DFT results

crystal; case; functional; remark; result
free-standing 6-cation-layer film of hexagonal P-3m1 La2O3 with (01-11) faces; 2×1 slab supercell, top and bottom each binding 3 HF per 55 Å² cell, (hkl) in the 3.9 × 3.9 × 6.1 Å setting; r²SCAN+rVV10; not checked against measurements; "cation layer 1–2 spacing change vs. bulk (layer 1 at surface, avg. of both sides) 2.8 %; cation layer 2–3 spacing change vs. bulk (layer 1 at surface, avg. of both sides) 1.8 %; cation layer 3–4 spacing change vs. bulk (layer 1 at surface, avg. of both sides) -0.5 %"
a free-standing (100) film of 8 cation layers cut from rock salt (Fm-3m) ZnO; 2×2 cell, with 2 H2O taken up on each face per 36 Å² cell; r²SCAN+rVV10; not checked against measurements; "cation layer 1–2 spacing change vs. bulk (layer 1 at surface, avg. of both sides) -0.1 %; cation layer 2–3 spacing change vs. bulk (layer 1 at surface, avg. of both sides) 0.2 %; cation layer 3–4 spacing change vs. bulk (layer 1 at surface, avg. of both sides) -0.2 %; cation layer 4–5 spacing change vs. bulk (layer 1 at surface, avg. of both sides) -0.1 %"